Calculated properties

At the DFT (PBEsol) level, Pd9InSb2 in P-3m1 (+6.75% shear strain between [0001] and [1-100]) (remark: without LO-TO splitting) shows a top optical phonon of 215 cm-1. At the DFT (PBEsol) level, ZrZnCu2Se4 in I-42m (shear strain of +1.5% between the [001] and [100] directions) (remark: without LO-TO splitting) shows a top optical phonon of 262 cm-1.